Computed values

At the r2SCAN+rVV10 level, KLaPuCl6 (space group P-31c) shows a first-neighbor distance r(La–Cl) of 2.81 Å, a first-neighbor distance r(Pu–Cl) of 2.83 Å and a first-neighbor distance r(K–Cl) of 3.10 Å.

According to r2SCAN meta-GGA, titanium gallium carbide (Ti$_{3}$GaC) (space group Pm-3m) has a first-neighbor distance r(Ti–C) of 2.07 Å and a first-neighbor distance r(Ti–Ga) of 2.93 Å.

According to r2SCAN meta-GGA, Sc3GaTe2 (space group C2/m) has a first-neighbor distance r(Sc–Ga) of 2.74 Å and a first-neighbor distance r(Sc–Te) of 2.90 Å.

At the r2SCAN meta-GGA level, manganese rhodium vanadium selenide (MnRhVSe$_{4}$) (space group P1) shows a first-neighbor distance r(V–Se) of 2.44 Å, a first-neighbor distance r(Rh–Se) of 2.49 Å and a first-neighbor distance r(Mn–Se) of 2.56 Å.

According to r2SCAN meta-GGA, intermetallic Zr$_{2}$NiPt (space group P2$_{1}$/m) has a first-neighbor distance r(Zr–Ni) of 2.70 Å and a first-neighbor distance r(Ni–Pt) of 2.75 Å.

At the r2SCAN meta-GGA level, intermetallic Ba$_{2}$PdGa$_{5}$ (space group Cmcm) shows a first-neighbor distance r(Pd–Ga) of 2.59 Å, a d$_{NN}$(Ga–Ga) of 2.60 Å and a first-neighbor distance r(Ba–Ga) of 3.32 Å.

At the r2SCAN+rVV10 level, PtBr$_{2}$Cl$_{6}$ (space group C2/c) shows a first-neighbor distance r(Pt–Cl) of 2.28 Å and a first-neighbor distance r(Br–Cl) of 2.35 Å.

At the r2SCAN+rVV10 level, sodium thulium bromide (NaTmBr$_{4}$) (space group P2/m) shows a first-neighbor distance r(Tm–Br) of 2.71 Å and a first-neighbor distance r(Na–Br) of 2.90 Å.

According to r2SCAN+U, Mn$_{3}$(P$_{2}$O$_{7}$)$_{2}$ (space group P1) has a first-neighbor distance r(P–O) of 1.49 Å and a first-neighbor distance r(Mn–O) of 1.87 Å.

At the r2SCAN+rVV10 level, RbPaAt$_{6}$ (space group C2/m) shows a first-neighbor distance r(Pa–At) of 3.02 Å and a first-neighbor distance r(Rb–At) of 3.77 Å.

At the r2SCAN+U level, indium chromium fluoride (In$_{2}$CrF$_{4}$) (space group I4/mmm) shows a first-neighbor distance r(Cr–F) of 1.95 Å and a first-neighbor distance r(In–F) of 2.91 Å.

According to r2SCAN meta-GGA, hexagonal AlCe₃MnS₇ (space group P6₃) has a first-neighbor distance r(Al–S) of 2.22 Å, a first-neighbor distance r(Mn–S) of 2.54 Å and a first-neighbor distance r(Ce–S) of 2.85 Å.

At the r2SCAN+rVV10 level, Ba2TeBr2F (space group Ibam) shows a first-neighbor distance r(Ba–F) of 2.68 Å, a d$_{NN}$(Te–Te) of 3.08 Å and a first-neighbor distance r(Ba–Br) of 3.24 Å.

At the r2SCAN meta-GGA level, scandium manganese rhodium germanide (Sc$_{3}$Mn$_{2}$RhGe$_{3}$) (space group Amm2) shows a first-neighbor distance r(Mn–Ge) of 2.55 Å, a first-neighbor distance r(Rh–Ge) of 2.57 Å and a first-neighbor distance r(Sc–Ge) of 2.78 Å.

At the r2SCAN meta-GGA level, cesium thallium rhodium fluoride (Cs$_{2}$TlRh$_{3}$F$_{12}$) (space group R-3m) shows a first-neighbor distance r(Rh–F) of 1.96 Å, a first-neighbor distance r(Tl–F) of 2.76 Å and a first-neighbor distance r(Cs–F) of 2.93 Å.

At the r2SCAN meta-GGA level, intermetallic Ba$_{3}$Mg$_{2}$Zn$_{4}$ (space group C2/m) shows a d$_{NN}$(Zn–Zn) of 2.72 Å, a first-neighbor distance r(Mg–Zn) of 2.81 Å and a first-neighbor distance r(Ba–Zn) of 3.20 Å.

According to r2SCAN meta-GGA, intermetallic V$_{5}$CrRu$_{4}$ (space group P4/mmm) has a first-neighbor distance r(V–Cr) of 2.53 Å and a first-neighbor distance r(V–Ru) of 2.58 Å.

At the r2SCAN meta-GGA level, Hf3ZrNi2 (space group Fmm2) shows a d$_{NN}$(Ni–Ni) of 2.61 Å, a first-neighbor distance r(Hf–Ni) of 2.69 Å and a first-neighbor distance r(Zr–Ni) of 2.77 Å.

According to r2SCAN meta-GGA, intermetallic Sr$_{2}$Rh$_{5}$Cu$_{12}$ (space group R-3m) has a first-neighbor distance r(Rh–Cu) of 2.50 Å, a d$_{NN}$(Rh–Rh) of 2.51 Å and a first-neighbor distance r(Sr–Rh) of 3.11 Å.

At the r2SCAN meta-GGA level, intermetallic Mo$_{2}$Rh$_{3}$Zn (space group P4/mmm) shows a first-neighbor distance r(Rh–Zn) of 2.63 Å and a first-neighbor distance r(Mo–Rh) of 2.68 Å.

At the r2SCAN+rVV10 level, CsAuI$_{2}$Cl (space group I4/mmm) shows a first-neighbor distance r(Au–Cl) of 2.32 Å, a first-neighbor distance r(Au–I) of 2.68 Å and a first-neighbor distance r(Cs–I) of 4.01 Å.

At the r2SCAN+rVV10 level, beta-K2SO4-type rubidium tetrabromozincate shows a first-neighbor distance r(Zn–Br) of 2.39 Å and a first-neighbor distance r(Rb–Br) of 3.40 Å.

At the r2SCAN meta-GGA level, lanthanum gallium silicide (LaGaSi) (space group Pmma) shows a d$_{NN}$(Si–Si) of 2.39 Å, a first-neighbor distance r(Ga–Si) of 2.42 Å and a first-neighbor distance r(La–Si) of 3.19 Å.

According to r2SCAN meta-GGA, iron beryllium silicide (FeBeSi) (space group Fdd2) has a first-neighbor distance r(Fe–Be) of 2.27 Å and a first-neighbor distance r(Be–Si) of 2.29 Å.